Computed values

- Si absorbed interstitially just under the (100) surface of W, 1.2 Si nm⁻², minimum-energy site for 2.15 Å ≤ depth ≤ 4.3 Å: rev-vdW-DF2 (remark: metastable, as a structure with a displaced host atom lies over 1 eV lower) z(Si) − z(top atoms of clean surface) -4.54 Å, r(Si–nearest W) 2.17 Å, atoms-in-molecules (AIM) charge of silicon 0.02 e